Calculated properties

We ran rev-vdW-DF2 on the reaction MoH2(EtCp)2* + H* → MoH2(EtCp)* + EtCpH* on Mo(110) precovered with 9.1 H per nm² (1.75 nm² cell, EtCpH: 1-ethylcyclopentadiene) (remark: the barrier may be too low, as DFT didn't follow the whole path; DFT didn't follow the whole path) and found that its d_TS(Mo-C), breaking bond is 2.35 Å, its C-H bond length in the transition state (forming bond) is 1.50 Å, its transition-state imaginary-mode wavenumber with immobile slab atoms, sign dropped is 871 cm^-1, its net atomic Bader charges summed over the adsorbate in the transition state is -0.90 e and its ZPE(TS) − ZPE(reactant state) is 0.00 eV. We ran DFT-HSE06 on a fluorine–fluorine defect pair (FO–FO) in rutile (titanium(IV) oxide) (charge 0, spin 1, about C2 symmetry, nucleus: O with 3 Ti at 1.87 to 2.02 Å, 2.02 Å from the atom with the most spin, mean of 2 alike) and found that its ¹⁷O A-tensor eigenvalue of smallest magnitude is 0.43 MHz, its ¹⁷O principal hyperfine coupling constant (middle by magnitude) is 3.93 MHz, its principal component of A(¹⁷O) with the largest absolute value is 4.82 MHz and its core spin-polarisation contribution to A_iso(¹⁷O) is -0.60 MHz.